{"compound": "zinc-blende GaAs", "system": "Ga-Ga pair (Ga_As–Ga_As), spin-1/2 center with charge -1 and roughly C1 symmetry", "method": "DD-PBE0 on HSE06 geometries", "remark": "sensitive to the k-mesh", "spin population summed over all As atoms [electrons]": 0.46, "spin population summed over all Ga atoms [electrons]": 0.54}
{"compound": "4H-SiC", "system": "complex of vanadium on the Si site and As on the Si site, polytype: 4H, defect charge: +1, total spin: 1/2, sites: hexagonal Si and quasi-cubic Si, approx. defect point group: Cs", "method": "DD-PBE0 on HSE06 geometries", "spin population summed over all As atoms [electrons]": 0.02, "spin population summed over all C atoms [electrons]": -0.04, "spin population summed over all Si atoms [electrons]": 0.06, "spin population summed over all V atoms [electrons]": 0.97}